Simulation summary

Formula & Functional & Remark & Activation barrier from the separately adsorbed reactants [eV] \\
\hline
step in which adsorbed CH$_3$C(C)C(C)CH$_3$ and adsorbed O react to give adsorbed CH$_3$C(C)C(C)CH$_2$ and adsorbed OH on Ru(10$\bar{1}$1) & r²SCAN+rVV10//rev-vdW-DF2 & the same calculation in rev-vdW-DF2 missed its lab check & 1.14 \\